DFT results

Compound  Symmetry  Functional  States at the Fermi level [per eV per atom]
Au4SnP10  R3m  DFT-r2SCAN  0.026
rhombohedral lanthanum gallium selenide La2Ga2Se  R-3m  r²SCAN+rVV10  0.35
tetragonal VPd9Sn2 intermetallic  P4/mmm  DFT-r2SCAN  0.29
La2PtSi  P21/m  DFT-r2SCAN  0.50
monoclinic ZrRuGa2 intermetallic  P21/m  DFT-r2SCAN  0.55
orthorhombic GdPd intermetallic  Cmcm  DFT-r2SCAN  0.66
monoclinic AgIn6Ga3 intermetallic  P21/c  DFT-r2SCAN  0.39
triclinic Sc13Ni2 intermetallic  P-1  DFT-r2SCAN  0.96